Calculated properties

Q: What does PBE0-D3(BJ) give for gaseous [AlMe2F]2?
A: The d_Al-C (central atom-ligand bond) is 1.940 Å, the d_Al-F (central atom-ligand bond) is 1.836 Å, the IAO atomic charge at the Al centre is 1.32 e, the Bader charge of the central Al atom is 2.42 e and the through-space distance between the two central atoms is 2.803 Å.

Task: estimate the HSE06 result for O-site P in β-Ga2O3 (threefold (two tetrahedral Ga neighbors) O site, charge +1, P relaxed off the site).
Answer: closest P···O contact distance among O atoms adjacent to P or to its site before relaxation 1.71 Å, radial force constant for the shortest P–O contact (counting O atoms neighbouring P or its unrelaxed site) 15.6 eV/Å², length of each of the 2 shortest P–Ga contacts, counting neighbors of P and of its unrelaxed position 2.22 Å, P–Ga bond-stretching force constant k (2 closest Ga among the neighbours of P and of its original site) 13.2 eV/Å², 3rd shortest P–Ga distance, counting neighbors of P and of its unrelaxed position 2.24 Å and k_stretch(P–Ga) for the 3rd closest Ga to P among those adjacent to it or to its initial site 12.3 eV/Å²

Task: estimate the rev-vdW-DF2//PBE0-D3(BJ) result for the gas-phase reaction TiCpCl3 → TiCl3 + Cp (remark: not checked against measurements).
Answer: reaction enthalpy Δ_rH at T = 298 K 331.6 kJ mol⁻¹

Task: estimate the r2SCAN result for Rh on Ga's site in ZnInGaO4 in R3m (remark: the spin is unsure).
Answer: number of unpaired spins in charge state +2 4, number of unpaired spins in charge state +1 3, number of unpaired spins in charge state 0 2, number of unpaired spins in charge state -1 1, on-site magnetic moment of Rh in the +2 charge state, integrated over the PAW sphere 2.09 μ_B and on-site magnetic moment of Rh in the +1 charge state, integrated over the PAW sphere 1.93 μ_B

Task: estimate the r2SCAN on r2SCAN+rVV10 geometries result for a B atom (in B2H5; bonded to 4 H and B) of the adsorbed product of the step Si-H* + B2H6 → Si-B2H5* + H2 on hydrogen-passivated Si(100)-2×1 surface with a single H on every dimer atom (coverage 0.85 per nm²) (remark: the product may have lower forms).
Answer: initial-state Bader charge of B (no core hole) 1.81 e

Task: estimate the r2SCAN ΔSCF on r2SCAN+rVV10 geometries result for an F atom (in F5W; bonded to W; one of 5 alike) of reacted WF6 (split into F5W (on O) and F (on Si)) on dried amorphous SiO2, with strained, exposed Si and 1.4 free OH per nm² (coverage 0.69 per nm²) (remark: its lab check passed, but had no case like this; one small patch, and a learned potential made the glass; the surface is metastable, as it has a lower form; other products may be lower; less sure, as electrons probably drifted into a level that the hole pulls down).
Answer: F 1s BE (vs. E_vac of the adsorbate-free surface, one-point calibration to experiment) 692.02 eV

Q: What does r2SCAN+rVV10 give for antipolar orthorhombic (Pbca) Hf0.5Zr0.5O2 with La on 6.25% of the cation sites, Y on 6.25% of the cation sites and compensating vacancies on 3.12% of the O sites (stress-free, one quasi-random Hf14Zr14La2Y2O62 cell)?
A: The effective coordination of Y atoms is 6.8, the mean interatomic distance from Y to its bonded neighbors is 2.279 Å, the effective coordination of O atoms is 3.3 and the mean interatomic distance from O to its bonded neighbors is 2.145 Å.

Q: What does r2SCAN give for an interstitial N atom in Rh2Si in Pnma (remark: not checked against measurements)?
A: The relative formation energy of N (most stable site = 0) under extreme Rh-rich conditions, at which a native defect forms at no energy cost is 1.30 eV, the relative formation energy of N (most stable site = 0) under extreme Si-rich conditions, at which a native defect forms at no energy cost is 0.20 eV and the relative formation energy of N (most stable site = 0) at chemical potentials midway between the two limits is 0.00 eV.

Q: What does LDA on r2SCAN geometries give for slip by 1/3[11-20] on (0001) in V2AlC in P63/mmc (between atomic planes 2.16 Å apart) (remark: not checked against measurements)?
A: The unstable stacking energy, atoms relaxed laterally as well as along the fault normal is 1050 mJ/m².

Q: What does HSE06 give for wurtzite ZnO alloyed with Cd at 16.7% of the cation sites (stress-free, one quasi-random Zn40Cd8O48 cell) (remark: not checked against measurements)?
A: The static dielectric constant perpendicular to c at fixed strain is 8.48 and the static dielectric constant parallel to c at constant strain, ε_∥^S is 9.49.

Q: What does B3LYP-D4/C-PCM with no outer waters give for Ni(C6H4NO2)(H2O)4⁺ (aq) (octahedral, triplet, ligand bound by 1 carboxyl O and 1 ring N; ligand, in any protonation state: picolinate)?
A: The highest vibrational wavenumber in the harmonic approximation is 3825 cm-1.

Q: What does harmonic transition-state theory on optB88-vdW//rev-vdW-DF2 give for SiH3SiH2SiH2(ads) → SiH3SiH2(ads) + SiH2(ads) on δ-Ni2Si(100) with Ni termination, axes b < a < c (remark: the same calculation in rev-vdW-DF2 missed its lab check on barriers; a bond is so stretched that an adsorbate may be little more than its pieces; only an estimate, as no saddle converged)?
A: The log10 of the reverse rate constant in s⁻¹ at 300 °C, per site at unit coverages is 5.4.